Calculated properties

r2SCAN+D3(BJ) predicts that Mo$_{2}$S$_{2}$SeTe [P$\bar{6}$m2, No. 187] has a cell length a of 3.286 Å and a cell parameter along the c axis of 25.99 Å.
DFT-r2SCAN predicts that Sc$_{2}$Pt$_{4}$AlSi [Amm2, No. 38] has a cell length a of 7.112 Å, a b of 3.557 Å, a cell parameter along the c axis of 10.19 Å, a density ρ of 11.92 g/cm3, a mean distance to the closest neighbouring atom of 2.574 Å and a shortest nearest-neighbor distance of 2.474 Å.
DFT-r2SCAN gives arsenic incorporated on the cobalt sublattice in Heusler MnCo$_{2}$Ge (6.25% As-doped) a cell length a of 5.744 Å, an average distance from the impurity site to the 8 nearest atoms of 2.587 Å and a change in average atomic volume of 3.136 %.
DFT-r2SCAN gives sulfur incorporated on the germanium sublattice in antifluorite Mg$_{2}$Ge (12.5% S-doped) a cell length a of 6.358 Å, an average distance from the impurity site to the 8 nearest atoms of 2.840 Å and a change in average atomic volume of -0.428 %.